Computed values

GaTe, sheet | PBE0@PBE | E_vac − E_CBM: 3.22 eV
MoSSe (P-6m2, No. 187) | r2SCAN (remark: doubtful: it includes the strain energy of another functional's geometry) | ΔH_f: -0.85 eV per atom
Na2Mg2SbAs (Pccm, No. 49), 2 + 2 superlattice | PET-MAD-S 1.6 (machine-learned potential) | bulk modulus: 30 GPa
Cr2Se2Te, ultrathin sheet, two layers, turned 180°, Te over Cr | rev-vdW-DF2 | magnetization M: 1.21 μB per atom
NbNI, ultrathin sheet, two layers, turned 180°, I over N | rev-vdW-DF2 | density of electronic states g(E) within roughly 0.2 eV on either side of the Fermi level: 0.549 states/eV per atom
Sc2Ta2AuAg (Cm) | PBE | ΔH_f: -0.09 eV per atom
Pd3CoSeSTe2 (P3m1, No. 156), 1 + 1 superlattice | AM05 | density of electronic states g(E) within roughly 0.4 eV on either side of the Fermi level: 0.661 states/eV per atom
Al3SbAs2 (P3m1) | PBE | cell volume per atom: 25.7 Å3/atom